[DD-PBE0 on HSE06 geometries] wurtzite GaN, Vac_N-Vac_Ga complex, charge -1, spin 1/2, about C1 symmetry, nucleus: Ga with 4 N at 1.85 to 1.98 Å, 3.87 Å from the atom with the most spin (remark: the isotropic part lacks core polarization): ⁶⁹Ga isotropic hyperfine coupling = -8.59 MHz, axial hyperfine coupling constant b of ⁶⁹Ga (with A∥ = a + 2b) = 0.28 MHz